Simulation summary

wurtzite LaN (P6_3mc, no. 186) by DFT (r2SCAN) -> static dielectric constant ε0 17.4
monoclinic Ag2Al2STe3 (C2, no. 5) by r2SCAN+rVV10 -> vibrational contribution to the free energy at 50 K 29 meV atom⁻¹, vibrational contribution to the free energy at 100 K 22 meV atom⁻¹, vibrational contribution to the free energy at 200 K -3 meV atom⁻¹, vibrational contribution to the free energy at 298 K -38 meV atom⁻¹, vibrational contribution to the free energy at 600 K -190 meV atom⁻¹, vibrational contribution to the free energy at 1000 K -450 meV atom⁻¹
monoclinic Mg3SeTe2 (Cc, no. 9) by r2SCAN and r2SCAN+rVV10 (remark: signs depend on the cell's orientation) -> optical-phonon contribution to the Pockels tensor element r33 -0.55 pm/V, optical-phonon contribution to the Pockels tensor element r11 0.40 pm/V, optical-phonon contribution to the Pockels tensor element r62 -0.42 pm/V, optical-phonon contribution to the Pockels tensor element r21 -0.42 pm/V, optical-phonon contribution to the Pockels tensor element r42 0.28 pm/V, optical-phonon contribution to the Pockels tensor element r51 0.28 pm/V
calcium ferrite (CaFe2O4) by r2SCAN+U -> cell volume per atom 10.7 Å^3/atom